First-principles data

crystal  symmetry  case  theory  average nearest-neighbour interatomic distance [Å]  average nearest-neighbor distance at the 6-coordinate Sr site [Å]
SrS  Fm-3m  on the lattice of CaS  DFT-PBEsol  2.819  2.819